Formula  System  Functional  Remark  Desorption energy of the volatile etch product [eV]
(111)-oriented BaF2 surface  reaction Ba(OCH3)* + F* → Ba vacancy + BaF(OCH3)(g) at a top Ba atom (originally bonded to 7 F), periodic surface cell, 1.48 nm² in area  RPBE//r2SCAN+rVV10  not checked against measurements  4.04